Computed values

RuNi₂Pt₂Pd in I4̄m2 was studied in GGA-PBEsol, where its bulk modulus B equals 260 GPa. As substituting for Pt in Pt2Al3 in P-3m1 (1 in 18) was studied in r²SCAN+SOC, where its average DOS within approximately ±0.4 eV of the Fermi level equals 0.218 states/eV per atom. A film, in (110) orientation, of K₂NiO₂ (thickness ≈ 11 Å, Fe substituted for the outermost Ni) was studied in HSE, where its IP equals 4.19 eV. A substitutional hafnium impurity at the tantalum site (site 2 of 2) in ordered Ta₀.₅Nb₀.₅P in C2 (1-in-9 replacement) was studied in SCAN (remark: doubtful: it includes the strain energy of another functional's geometry), where its substitution energy equals -0.51 eV. The (110) surface of PtPd4 in I4/m (13.0 Å film) was studied in MACE-MPA-0 (machine-learned potential), where its surface formation energy equals 1.77 J m-2. a (1 1 0)-oriented YSc₄ surface in I4/mmm (9.3 Å thick film) was studied in HISS, where its calculated band-gap energy equals 0.00 eV. Within r²SCAN, BaCoTe₂O₈ in C2/m is found to have a formation energy from the elements of -1.38 eV per atom. Ga substituting for In (site 1 of 3) in ScIn3S6 in R3 (1 in 12) was studied in r²SCAN, where its lattice parameter a equals 6.545 Å, its c-axis length equals 17.64 Å, its mean dopant–neighbour distance over the 6 closest atoms equals 2.533 Å and its volumetric strain based on volume per atom equals -1.096 %. a (112̄0)-oriented AlBN₂ surface in R3m (4.3 Å thick film) was studied in GGA-PBEsol, where its IP equals 4.82 eV. A substitutional copper impurity at the cobalt site in CoAlSi in P2₁/m (1-in-12 replacement) was studied in GGA-PBEsol, where its substitution energy equals 1.29 eV. Within LDA, W2Al3Ge in Amm2 (remark: doubtful: it includes the strain energy of another functional's geometry) is found to have a formation energy from the elements of 0.00 eV per atom. Within GGA-PBEsol, a substitutional manganese impurity at the iridium site (site 2 of 2) in Ru₃Ir₂ in P6̄m2 (25% Mn doping) is found to have an average DOS within approximately ±0.4 eV of the Fermi level of 0.893 states/eV per atom. Within HSE, Cr3AgO8 in P-1 is found to have a calculated largest gap near E_F of 2.517 eV, a calculated electronic gap between occupied and empty levels of 2.517 eV and a max. atomic spin moment m_s of 2.539 Bohr magnetons. Within HISS, a (112̄0)-oriented Ba₂SrZn₂Ga₂ surface in R3̄m (6.7 Å thick film) is found to have a calculated band-gap energy of 0.00 eV. Within rVV10, TaSnS₄ in C2/m is found to have an average DOS within approximately ±0.4 eV of the Fermi level of 0.327 states/eV per atom. Within r²SCAN, AuSn₂Sb in R3m is found to have a cell volume per atom of 26.5 Å³ per atom. Within r²SCAN, a substitutional hafnium impurity at the yttrium site in YNiAl₅ in P4/mmm (1-in-4 replacement) is found to have an average DOS within approximately ±0.4 eV of the Fermi level of 0.297 states/eV per atom. Within GGA-PBEsol, a neutral vacancy on the barium sublattice (13-fold site) in Ba₃SnO in Imma (30 atoms per supercell, pure elements as reference) is found to have a defect formation enthalpy ΔH_f of 1.83 eV. CaRh₃Ge₂ in P6/mmm was studied in r²SCAN, where its bulk modulus B equals 151 GPa. Mo₄CrW₃Mn₄Al₄ in P4̄3m was studied in r²SCAN (remark: not the ground state; doubtful), where its average DOS within approximately ±0.4 eV of the Fermi level equals 0.601 states/eV per atom, its spin polarization near E_F equals 20.42 %, its Hill shear modulus equals 71.69 GPa, its aggregate Young's modulus Y (VRH) equals 187.4 GPa, its frequency of the highest optical mode at Γ in the computed cell equals 333.5 cm⁻¹ and its max. atomic spin moment m_s equals 3.635 Bohr magnetons. PtNi5 in P4/mmm was studied in r²SCAN, where its average DOS within approximately ±0.2 eV of the Fermi level equals 1.286 states/eV per atom, its spin polarization near E_F equals -75.17 % and its max. atomic spin moment m_s equals 0.812 Bohr magnetons. Cr₅MoGe₂ in P4̄m2 was studied in r²SCAN, where its calculated band-gap energy equals 0.00 eV. Sr₂Ru₃O₈ in C2/m was studied in PBEsol+SOC, where its average DOS within approximately ±0.4 eV of the Fermi level equals 0.760 states/eV per atom, its max. atomic spin moment m_s equals 0.999 Bohr magnetons and its largest absolute orbital contribution to an atom's magnetic moment equals 0.041 Bohr magnetons. Within AM05, a (101̄0)-oriented V₂ZnN surface in P6₃/mmc (12.4 Å thick film) is found to have an average DOS within approximately ±0.2 eV of the Fermi level of 0.633 states/eV per atom.